YNiO3 (Pnma) by r²SCAN -> crystal density 6.18 g cm⁻³, E<sub>hull</sub> (compound itself excluded from the hull) -52 meV per atom, atomization energy per atom 5.98 eV per atom
Be<sub>5</sub>Ge<sub>2</sub>Si<sub>3</sub>N<sub>10</sub> (C222, #21), (401) slab by r²SCAN -> surface energy 2.72 J/m^2